{"formula": "Al2NP", "sg": "P3m1", "xc": "LDA", "a-axis length [Å]": 3.435, "lattice parameter c [Å]": 5.734, "D_calc [g/cc]": 2.804, "average nearest-neighbour interatomic distance [Å]": 2.013, "min. internuclear distance [Å]": 1.889}